1. InAlP2 (space group P-4m2), Si on the P site (Si_P): hybrid DFT (HSE06) nearest-neighbour Si–Al distance, charge state +1 2.44 angstrom, displacement of Si from the lattice site in charge state +1 0.21 angstrom, nearest-neighbour Si–Al distance, charge state 0 2.43 angstrom, displacement of Si from the lattice site in charge state 0 0.11 angstrom, nearest-neighbour Si–Al distance, charge state -1 2.41 angstrom, displacement of Si from the lattice site in charge state -1 0.02 angstrom